## intermetallic RuPtPdNi (No. 47)
r2SCAN results
electronic density of states near the Fermi level (within about 0.2 eV): 1.389 states/eV per atom
mean Fermi velocity ⟨vF⟩: 3.058 10⁵ m/s

## GaTe (gallium telluride), two-dimensional structure
PBE results
electron affinity: 3.88 eV